Formula, Symmetry, Case, Functional, Result
WTa₃SiB₄, Pmmn, -, r²SCAN, V/N 11.1 Å³/atom
europium(II) metaborate (EuB₂O₄), C2/c, "neutral B-site vacancy (V(B)), B-rich", r²SCAN, defect formation energy 0.74 eV
Cu2MgHfTe4, P-42m, -, r2SCAN+rVV10, crystal density 5.95 g/cc; decomposition energy ΔE_d (compound minus competing phases) 78 meV/atom; cohesive energy (E_coh) 3.94 eV/atom
TaNaS₂, P6₃/mmc, -, r²SCAN, bulk modulus 88 GPa
ordered Mg₀.₂Hg₀.₈Se₀.₂S₀.₈, I4̄, -, r²SCAN, magnetization M 0.00 μB/atom
TaScMn₂O₆, R3, -, r2SCAN+U, largest atomic magnetic moment 4.22 μB; μ_0M_s 0.00 T; min(E_non-FM) − E_FM -16 meV per magnetic atom
AlSc₂C, P6₃/mmc, -, PBEsol, bulk modulus 92 GPa
IrMg₂, I4/mmm, -, revTPSS, crystal density 8.10 g/cc; DOS at E_F 0.31 per eV per atom